First-principles data

Compound  Case  Method  Remark  Forward barrier height [eV]
C adatom over second-layer C, dangling bond backed by three Si, near the nitrogen-treated SiO₂ interface on polar 4H-SiC  0.5 Å into the amorphous SiO2 from interface 1, the Si face, (0001), of 4H-SiC against nitrided SiO2, total charge 0, reaction: C-H → bare C + H in a nearby bond  RPBE  one path at one site in one model; more than one step, with one saddle converged; a lower spin state wasn't relaxed; the same calculation in HSE06 missed its lab check  5.06